Computed values

r²SCAN+rVV10//rev-vdW-DF2 run on the reaction RhCp(CO)2* + O* → Rh(cyclo[CCHCHCHCH])(CO)2* + OH* on Rh(111) precovered with 5.1 O per nm², 1.57 nm² cell (remark: the same calculation in rev-vdW-DF2 missed its lab check on clean surfaces' barriers; the slab's lower magnetic state isn't used; the clean surface's cell may differ in width; it binds differently on the clean surface) finished: ETS(covered) − ETS(clean), both relative to the gas phase = 1.51 eV
r²SCAN+rVV10 run on Si(100)-(2×1), with one F on each dimer atom, etch step F2(g) → F (on a further Si and a further Si) + F (on the site's neighbour Si), with the surface's Si-Si parted (the first reaction of F2 near the Si-Si back bond of (*Si)2(*SiF)SiF; biaxially strained by +2%), 1.23 nm² cell finished: out-of-plane dipole change per cell with the reaction products still adsorbed (relative to the surface before reaction, positive outwards) = -0.02 e Å
RPBE on rescaled r²SCAN geometries run on Al (aluminium) (No. 225), Ti-F complex (substitutional Ti and off-center substitutional F on two Al sites), supercell of 108 sites, pair distance 3.61 Å, ideal sites 4.88 Å apart, 2 shared host neighbours, F with 3 neighbouring Al (remark: the same calculation in r2SCAN missed its lab check on indium's pairs in Cu and Ag; takes r2SCAN's k-mesh correction, which is too large for this functional; may include binding to the vacancy beside F; the interaction reaches far, so further shells and periodic images may matter; may not be converged with the k-mesh) finished: Eb (positive if bound) = 0.081 eV
ωB97M-V//ωB97X-D3(BJ) run on the gas-phase dissociative ionization e⁻ + IrCp(CO)(NCMe) → Ir(CO)(NCMe) + Cp⁺ + 2 e⁻, NCMe: acetonitrile (remark: not checked against measurements) finished: thermodynamic threshold (T = 0 K) = 11.37 eV
HSE06 on r²SCAN geometries run on a-InZnO (In:Zn = 1:5), In atom (neighbours O at 2.15, 2.16, 2.22 and 2.23 Å; nearest metal Zn at 2.93 Å; 1.97 Å from the defect) with the most spin in its sphere at an O vacancy (charge +1; the missing O was bonded to 3 In; nearest metals In at 2.0 Å, In at 2.0 Å, In at 2.2 Å, Zn at 3.2 Å and Zn at 3.2 Å) (remark: a learned potential made the glass; it may ionize in a larger cell; this form is never the stable one in HSE06) finished: spin-up minus spin-down s-electron count in the atomic PAW sphere = 0.090 electrons, atomic p spin population (PAW sphere) = 0.054 electrons, d component of the site-projected spin magnetisation (PAW sphere) = 0.006 electrons
B2GP-PLYP-D3(BJ)//ωB97X-D3(BJ) run on gaseous HfF(OH)3, name: fluorotrihydroxohafnium (remark: not checked against measurements) finished: first vertical ionization energy = 11.44 eV, IE_ad = 11.01 eV
B2GP-PLYP-D3(BJ)//ωB97X-D3(BJ) run on the gas-phase dissociative electron attachment e⁻ + ZnH(NiPr2) → Zn(NiPr2) + H⁻ (remark: not checked against measurements) finished: thermodynamic threshold (T = 0 K) = 2.91 eV
DFT (r2SCAN) run on amorphous indium gallium zinc oxide with an atomic ratio of In:Ga:Zn = 3:1:1, O atom (bonded to 2 In and 2 Ga; 3.76 Å from the defect) at an O vacancy holding one H (charge +1; as H on metal; the missing O was bonded to 1 In and 3 Zn; nearest metals In at 2.0 Å, Zn at 2.1 Å, Zn at 2.2 Å, Zn at 2.7 Å and Zn at 3.2 Å) (remark: not checked against measurements; a learned potential made the glass; without the cell's charged background, about 0.2 eV higher per unit of positive charge; with the core hole its sign may differ) finished: initial-state O 1s core-level binding energy shift relative to the O average in the defect-free film = 0.57 eV, initial-state O 1s core-level binding energy shift relative to the same atom in the defect-free structure = -0.07 eV
hybrid DFT (HSE06) run on Y-doped monoclinic HfO2 (P21/c) with Y on 12.5% of cation sites and charge-compensating vacancies on 3.12% of O sites, zero pressure, one Hf28Y4O62 SQS finished: one third of the trace of the static dielectric tensor at fixed strain = 16.8, lowest principal static κ at fixed strain = 14.8, intermediate principal component of the static permittivity tensor (clamped) = 17.1, largest principal static dielectric constant at fixed strain = 18.5
HISS run on 4H-carborundum, N_{C}–H_{i} complex, k configuration on the C sublattice, M(q = +1) = 1 μ_B, M(q = 0) = 0 μ_B (remark: one charge is never the lowest (negative U); this method missed its lab check) finished: trap level Et − Ev (1+/0) = 0.70 eV, trap depth Ec − Et (1+/0) = 2.98 eV
hybrid DFT (HSE06) run on Ge dangling bond with mixed back-bonding (two Si, one Ge) near SiO2-covered relaxed Si0.5Ge0.5(001), 0.9 Å into the Si0.5Ge0.5 from interface 1, total charge +1, reaction: Ge-H + H on an anion → bare Ge + H2 (remark: one path at one site in one model; the reactants have a lower arrangement; this method missed its lab check) finished: ΔE of the initial state vs. lone neutral DB, free H2 and one hole at E_VBM(Si0.5Ge0.5) = 0.18 eV
optB88-vdW//rev-vdW-DF2 run on the reaction CH3NH2* → CH3* + NH2* on Si-terminated ZrSi2(021) (axes c < a < b) (remark: the same calculation in rev-vdW-DF2 missed its lab check) finished: intrinsic activation energy of the surface step, from the adsorbed reactant = 1.44 eV, ETS relative to the gas-phase reactant = 0.35 eV